formula  space group  system  method  remark  result
IGZO  P2/m  Mg–vacancy complex (Mg_Zn–V_Zn), cation-ordered cell, M = 1 μB at charge -1, M = 0 μB at charge -2  DD-r²SCAN + one-dimensional multiphonon theory with HSE06 coupling  one charge is never the lowest (negative U); the carrier changes its orbital on the way; such values missed their lab check badly, and real capture can be far faster  electron capture cross section by direct multiphonon emission at 300 K for the defect in charge state -1 2.5e-19 cm²
gaseous InBr2  -  name: indium dibromide  G0W0@ωB97X-D3(BJ)//ωB97X-D3(BJ)  not checked against measurements  binding energy of occupied level 7, counted from the highest, with levels of like energy grouped 13.7 eV; binding energy of occupied level 8, counted from the highest, with levels of like energy grouped 14.3 eV; binding energy of occupied level 9, counted from the highest, with levels of like energy grouped 23.6 eV; binding energy of occupied level 10, counted from the highest, with levels of like energy grouped 24.0 eV; binding energy of occupied level 11, counted from the highest, with levels of like energy grouped 25.6 eV; binding energy of occupied level 12, counted from the highest, with levels of like energy grouped 25.8 eV